crystal, symmetry, system, method, 50% thermal conductivity accumulation frequency [cm^-1], 90% thermal conductivity accumulation frequency [cm^-1]
CuPtTeO6, C2/c, at 300 K, r2SCAN, 70, 168
AlB2-type ScB2, P6/mmm, at 300 K, r2SCAN, 154, 439